Re_W (6-fold site) in HfW2 [P6_3/mmc, #194] (on 1 of 24 sublattice sites) was studied in hybrid DFT (HSE06), where its density of states within about 0.4 eV of the Fermi level equals 0.358 states/eV per atom.

Within hybrid DFT (HSE06), V_Lu[0] in LuMoO6Ra2 [Fm-3m, #225] (40-atom supercell) is found to have a density of states within about 0.4 eV of the Fermi level of 0.140 states/eV per atom.

BaHf4S8 [R-3m, #166] was studied in r2SCAN+SOC, where its density of states within about 0.4 eV of the Fermi level equals 0.336 states/eV per atom.

Within rVV10, Pd_Ta (site 1 of 2) in 4Hb-S2Ta (on 1 of 12 sublattice sites) is found to have a density of states within about 0.4 eV of the Fermi level of 0.536 states/eV per atom.

Within SG4, Bi_As (9-fold site) in As4CaRh6 [P-6m2, #187] (on 1 of 12 sublattice sites) is found to have a density of states within about 0.4 eV of the Fermi level of 0.493 states/eV per atom.

V_As[0] in As3SSc8Te4 [R-3m, #166] (32-atom supercell) was studied in hybrid DFT (HSE06), where its density of states within about 0.4 eV of the Fermi level equals 0.402 states/eV per atom.

Within HSE12s, I_Te (next to 1 Bi and 5 Sn) in BiSn4Te5 [I4/m, #87] (on 1 of 15 sublattice sites) is found to have a density of states within about 0.4 eV of the Fermi level of 0.398 states/eV per atom.

V_Co[0] (site 2 of 2) in Co8MoNbW2 [P-4m2, #115] (24-atom supercell) was studied in BEEF-vdW, where its density of states within about 0.4 eV of the Fermi level equals 1.550 states/eV per atom, its spin polarisation near the Fermi level equals -18.77 %, its net spin moment of the cell equals 17.57 μB and its largest spin moment on one atom equals 1.256 μB.

Within DFT (PBEsol), H_i[0] in Cr2GeMnS6 [R3, #146] (30-atom supercell) (remark: doubtful: the moment doesn't fit the electron count, so bands are partly filled on this k-mesh) is found to have a density of states within about 0.4 eV of the Fermi level of 0.466 states/eV per atom, a spin polarisation near the Fermi level of -55.17 %, a net spin moment of the cell of 20.64 μB and a largest spin moment on one atom of 2.444 μB.

Within r2SCAN+SOC, S substituting for Se in Y6P3TeSe2 [P-1] (1 in 6) is found to have a density of states within about 0.4 eV of the Fermi level of 0.319 states/eV per atom.

Within DFT (r2SCAN), FePt2Zr5 [Pbam, #55] is found to have a density of states within about 0.4 eV of the Fermi level of 0.848 states/eV per atom.

AuIn3Ti4 [P4/mmm, #123] was studied in DFT (PBEsol), where its density of states within about 0.4 eV of the Fermi level equals 0.943 states/eV per atom.

purple plague (Al2Au) was studied in rMS-RPBEl, where its density of states within about 0.4 eV of the Fermi level equals 0.296 states/eV per atom.

La_Ca (next to 4 Au and 3 Pt) in AuCa2Pt [Amm2, #38] (on 1 of 12 sublattice sites) was studied in hybrid DFT (HSE06), where its density of states within about 0.4 eV of the Fermi level equals 0.333 states/eV per atom.

Within DFT (r2SCAN), V_Ti[0] (6-fold site) in InN2Ti3 [P6_3/mmc, #194] (48-atom supercell) is found to have a density of states within about 0.4 eV of the Fermi level of 0.492 states/eV per atom.

Within hybrid DFT (HSE06), P_As (5-fold site) in As4Ca2Ni3 [P4mm, #99] (on 1 of 16 sublattice sites) is found to have a density of states within about 0.4 eV of the Fermi level of 0.373 states/eV per atom.

A neutral Ni-on-As antisite (site 2 of 3) in Ca2Pd3NiAs4 [P-4m2] (30-atom cell) was studied in OFR2, where its density of states within about 0.4 eV of the Fermi level equals 0.555 states/eV per atom.

AsCo6MgP3 [P-6m2, #187] was studied in rev-vdW-DF2, where its density of states within about 0.4 eV of the Fermi level equals 0.630 states/eV per atom.

Fe_Cu in AgCu4 [C2/m, #12] (on 1 of 24 sublattice sites) was studied in DFT (PBEsol), where its density of states within about 0.4 eV of the Fermi level equals 0.362 states/eV per atom, its spin polarisation near the Fermi level equals -21.51 %, its net spin moment of the cell equals 2.664 μB and its largest spin moment on one atom equals 2.755 μB.

Cl substituting for S in rock-salt YS [Fm-3m] (1 in 16) was studied in DFT (PBEsol), where its density of states within about 0.4 eV of the Fermi level equals 0.459 states/eV per atom.

Within r2SCAN+rVV10+SOC, a neutral N interstitial in Mo2Ir3Rh3 [P-6m2] (24-atom cell) is found to have a density of states within about 0.4 eV of the Fermi level of 0.742 states/eV per atom.

Zr_Al[0] in AlScTiZr [P4/nmm, #129] (32-atom supercell) was studied in hybrid DFT (HSE06), where its density of states within about 0.4 eV of the Fermi level equals 0.774 states/eV per atom.

Within r2SCAN+rVV10, V substituting for Nb in NbRh [P4/mmm] (1 in 16) is found to have a density of states within about 0.4 eV of the Fermi level of 0.807 states/eV per atom.

Mg_Cu[0] (6-fold site) in Cu2MgO4 [Imma, #74] (28-atom supercell) was studied in DFT (r2SCAN) (remark: doubtful), where its density of states within about 0.4 eV of the Fermi level equals 0.452 states/eV per atom, its spin polarisation near the Fermi level equals -56.21 %, its net spin moment of the cell equals 5.083 μB and its largest spin moment on one atom equals 0.760 μB.

Within DFT (PBEsol), Fe5Sb4 [I4/m] is found to have a density of states within about 0.4 eV of the Fermi level of 0.929 states/eV per atom, a spin polarisation near the Fermi level of -32.91 % and a largest spin moment on one atom of 2.094 μB.

Within DFT (PBEsol), Cu_Al (site 1 of 2) in D022 Al3Ti (on 1 of 27 sublattice sites) is found to have a density of states within about 0.4 eV of the Fermi level of 0.534 states/eV per atom.

Within hybrid DFT (HSE06), B_i[0] in CInZr3 [Pm-3m, #221] (40-atom supercell) is found to have a density of states within about 0.4 eV of the Fermi level of 0.383 states/eV per atom.

MoNi3 [P6_3/mmc, #194] was studied in AM05, where its density of states within about 0.4 eV of the Fermi level equals 1.089 states/eV per atom.

Within r2SCAN+rVV10, Ga substituting for Zn (site 1 of 5) in FeZn13 [C2/m] (3.85% Ga) is found to have a density of states within about 0.4 eV of the Fermi level of 0.276 states/eV per atom.

Within BLYP, a neutral As-on-Bi antisite in Bi2AsSe [R-3m] (28-atom cell) is found to have a density of states within about 0.4 eV of the Fermi level of 0.486 states/eV per atom.

Cu_Mn in CrMnRh6 [P4/mmm, #123] (on 1 of 4 sublattice sites) was studied in DFT (r2SCAN), where its density of states within about 0.4 eV of the Fermi level equals 1.091 states/eV per atom, its spin polarisation near the Fermi level equals 27.71 %, its net spin moment of the cell equals 15.43 μB and its largest spin moment on one atom equals 3.851 μB.

Within r2SCAN+rVV10, V_Be[0] in BeNi2Si [P4/mmm, #123] (32-atom supercell) is found to have a density of states within about 0.4 eV of the Fermi level of 0.450 states/eV per atom.